Fe(110) on MgCO3(10−14) (calcite structure)
functional: r2SCAN+rVV10
interfacial separation: 2.27 Å